Simulation summary

With DFT (PBEsol), we obtain for tetragonal LaTi2Ir3 [No. 123] a formation energy from the elements of -0.76 eV/atom.

Calculations on orthorhombic MgZn5GeO8 [No. 71] with MACE-MPA-0 (machine-learned potential) yield a Hill-averaged shear modulus GH of 56.30 GPa, a modulus of elasticity (Hill average) of 149.5 GPa, an ω_max(Γ) of the simulation cell of 551.2 cm⁻¹, an energy relative to the composition-weighted average of Mg6GeO8 and Zn6GeO8 in their Fm-3m forms of -0.763 meV atom⁻¹, a νH of 0.328 and a polycrystalline longitudinal sound velocity of 6.197 km/s.